rhombohedral MnGeN₂ in R3̄m / SevenNet-l3i5 (machine-learned potential) (remark: not the ground state) / V/N: 11.2 Å^3/atom
trigonal Be₄Zn₂Se₅Te in P3m1 / DFT-HSE06 / theoretical E_g (direct): 2.859 eV
tetragonal Li₄OBr₂ in I4/mmm, -1% biaxial strain parallel to (110) / AM05 / V/N: 14.9 Å^3/atom
trigonal BeCd₂Se₂Te in P3m1 / PBEsol+SOC / theoretical E_g (direct): 0.740 eV
trigonal TaTi₂O₆ in P312 / DFT-r2SCAN / V/N: 10.8 Å^3/atom
tetragonal K₂CuAuBr₆ in I4/mmm / PBEsol+DMFT / highest long-lived on-site d-electron moment in the paramagnetic (PM) phase: 0.003 Bohr magnetons / instantaneous d-shell moment (maximum over sites): 0.254 Bohr magnetons
SnS2 in Fd-3m / DD-r2SCANH / theoretical band gap E_g: 2.31 eV; vs lab value: SnS2 (CdI2 type, P-3m1): band gap 2.22 eV (single crystal, 300 K, indirect, allowed transitions, optical absorption)
ScOBr in C2/m, on the lattice of ScOI / r2SCAN+D3(BJ) / electron band mass: 1.80 m_e
tetragonal Ba₂OTe in P4/nmm, -3% biaxial strain parallel to (001) / DFT-PBEsol / strong-absorption onset (α = 10 μm⁻¹): 2.770 eV / reflectance at 589 nm: 22.20 % / RI at 589 nm: 2.764 / k (589 nm): 0.205 / RI at 193 nm: 1.913 / k (193 nm): 1.884
trigonal Sc₂CF₂ in P3̄m1 / r2SCAN+rVV10 / G_VRH: 63.96 GPa / aggregate Young's modulus Y (VRH): 154.8 GPa / elastic stiffness constant C11: 282.1 GPa / elastic stiffness constant C12: 82.06 GPa / elastic stiffness constant C13: 71.34 GPa
BP in P63/mmc / DFT (LDA) / hole effective mass m_h* harmonically averaged over directions: 0.310 m_e
triclinic C₂₂H₁₂N₂O₂S in P1̄, under 3 GPa pressure / HSE06+D3(BJ) (remark: doubtful: the cell isn't fully relaxed) / theoretical E_g (direct): 1.302 eV / hole effective mass m_h* harmonically averaged over directions: 4.843 m_e
TiMo2S2Se4 in P3m1, -2% uniaxial strain along [1-100] / r2SCAN+D3(BJ) / V/N: 20.3 Å^3/atom
tetragonal NiCu₂Al₃ in P4/mmm / SevenNet-0 (machine-learned potential) (remark: doubtful: it relaxed to a cell whose proportions differ from the given one's by over 8%) / K_0: 125 GPa
monoclinic LiIn₂S₃I in Cm / HSE12s / theoretical E_g (direct): 2.373 eV
monoclinic Ag₂ZnSnSe₂Te₂ in C2 / PET-OMat-S (machine-learned potential) / G_VRH: 14.36 GPa / aggregate Young's modulus Y (VRH): 38.60 GPa / Poisson's ratio ν_H in the Hill approximation: 0.344 / speed of sound (longitudinal, polycrystalline): 3.281 km s⁻¹ / polycrystalline transverse sound velocity: 1.600 km s⁻¹ / Debye characteristic temperature from elastic data: 172.1 K
trigonal Cu₂CrGaO₄ in P3̄m1, spiral magnetic structure, 120° turn angle / DFT (LDA) / total magnetic moment per atom: 0.00 μ_B/atom
tetragonal Sc₅As₄Se in I4/m / PET-OMAD-S (machine-learned potential) (remark: without LO-TO splitting) / ω_max(Γ): 251 1/cm
rhombohedral LaPdCuLi in R3m / DFT-r2SCAN / formation enthalpy: -0.40 eV/atom
rhombohedral Mg₃Pt₂Cd₂ in R3̄m / rSCAN / N(E) within ~0.2 eV of E_F: 0.340 states/eV per atom
ferroelectric orthorhombic ZrO₂, +1.5% biaxial strain parallel to (010) / DFT-r2SCAN / hole effective mass m_h* harmonically averaged over directions: 2.116 m_e / total energy per atom referenced to zero strain: 5.459 meV per atom / average of the two in-plane principal stresses (tension taken as positive): 5.279 GPa
rhombohedral NaScTi₂O₆ in R3 / TASK (remark: doubtful) / electron band mass: 1.57 m_e
orthorhombic BaPdS₂ in Cmcm, -3% biaxial strain parallel to (001) / SevenNet-0 (machine-learned potential) / V/N: 25.0 Å^3/atom
cubic HfBi in P2₁3 / DFT-HSE06 / lowest q = 0 optical phonon frequency ν_opt (minus sign if imaginary): 73.55 1/cm